Computed values

We ran PBE0-D3(BJ)//ωB97X-D3(BJ) on the gas-phase ion-pair formation e⁻ + PhNO2 → C6H4NO2⁺ (SMILES O=[N+]([O-])c1[c]cccc1) (rearranged) + H⁻ + e⁻ (parent molecule: nitrobenzene) (remark: not checked against measurements) and found that its thermochemical onset at 0 K is 11.73 eV. We ran rev-vdW-DF2 with spin-orbit coupling on a 3-layer stack of GaS in AbbA CaaC AbbA stacking (sites lettered from the bottom, anions in capitals) (remark: not checked against measurements) and found that its projected weight of the lowest-energy conduction band state on layer 2 from the bottom is 41 % and its projected weight of the lowest-energy conduction band state on layer 3 from the bottom is 30 %. We ran hybrid DFT (HSE06) on an arsenic-on-nitrogen substitution (As_{N}) in ordered In₀.₁₂₅Al₀.₈₇₅N (Cm) (an ordered alloy, on the 2a site with 4 Al neighbours at a mean 1.94 Å) (remark: a further charge may be stable; a charge may not be stable) and found that its most positive thermodynamically stable charge state is 6 e. When a Zn atom (neighbours O at 1.93, 1.97, 2.05 and 2.11 Å; H at 1.73 Å; nearest metal In at 3.16 Å; 1.73 Å from the defect) at interstitial H (charge 0; as H on metal; nearest metals Zn at 1.7 Å, Zn at 2.7 Å, Zn at 2.8 Å, Ga at 2.9 Å and Zn at 3.0 Å) in amorphous InGaZnO4 is calculated with DFT (r2SCAN) (remark: a learned potential made the glass; this form is never the stable one in HSE06), the s-projected atomic spin population (PAW sphere) is 0.000 electrons, the atomic p spin population (PAW sphere) is 0.008 electrons and the on-site d spin population (PAW sphere) is 0.083 electrons.